Computed values

## AsBr₆Cs₂Na (Fm3̄m), neutral H in an interstitial position, 30-atom cell, from the pure elements
HSE06 hybrid DFT results
remark: doubtful: it includes the strain energy of another functional's geometry
formation enthalpy: 2.20 eV

## Co₄Ni₅Pt (Amm2)
HSE06 hybrid DFT results
remark: doubtful: it includes the strain energy of another functional's geometry
alloy formation enthalpy from the I4/mmm parent compounds Co₂Pt₃ and Co₂Ni₃: -31.76 meV per atom

## CaLaSi₂(001) (Cmcm), 16.4 Å film
BLYP results
remark: doubtful: it includes the strain energy of another functional's geometry
surface energy σ: 0.71 J/m^2

## Mg3BN3 (P63/mmc), Se substituting for N (5-fold site), 1 in 24
DFT (PBEsol) results
computed largest gap near EF: 0.806 eV
computed gap between the highest occupied and lowest unoccupied levels: 0.000 eV

## S₃Sc₄Se (Pm3̄m), neutral Se vacancy, 32-atom cell, from the pure elements
HSE06 hybrid DFT results
remark: doubtful: it includes the strain energy of another functional's geometry
formation enthalpy: 3.21 eV

## Ca₂GaIrO₆ (C2/m)
MACE-MPA-0 (machine-learned potential) results
elastic Debye temperature θD: 397.1 K

## MoO₃Y(100) (Pnma), 11.8 Å film
HSE06 hybrid DFT results
remark: not the ground state
computed energy band gap: 1.21 eV

## F₆MoSr (R3̄)
DFT (PBEsol) results
second-order elastic constant C33: 50.29 GPa
second-order elastic constant C44: 41.41 GPa
highest spin moment of any atom: 1.234 μB
Poisson's ratio (Hill): 0.314

## Al₂CTa₃ (P4₁32), Mo at the Ta position, 1 in 12
MS-B86bl results
remark: doubtful
energy of substitution: 0.52 eV

## A15 GeMo₃ (Pm3̄n), Zr at the Mo position, 1 in 24
r2SCAN meta-GGA results
DOS near EF (about ±0.4 eV): 0.472 states/eV per atom

## MgGaAlSe2S2 (C2)
DFT (PBEsol) results
V/N: 23.2 Å³/atom

## Pd₅SnTe₂ (I4/mmm), 2D sheet, 1 layer
HSE06+D3(BJ) results
DOS near EF (about ±0.2 eV): 0.323 states/eV per atom

## ClKORb₂ (Cmcm), neutral Li in an interstitial position, 30-atom cell, from the pure elements
SevenNet-0 (machine-learned potential) results
formation enthalpy: -0.72 eV

## Ga₃LaRh(100) (I4mm), 8.6 Å film
r2SCAN meta-GGA results
average distance from each atom to its closest neighbor: 2.611 Å
distance between the top and bottom atomic planes of the slab: 6.830 Å
minimum nearest-neighbour distance: 2.455 Å

## V3CrFe10 (Amm2)
DFT (PBEsol) results
ΔEf: -0.07 eV atom⁻¹

## Cs3RbSr4Sb4 (I4mm)
r2SCAN meta-GGA results
V/N: 47.9 Å³/atom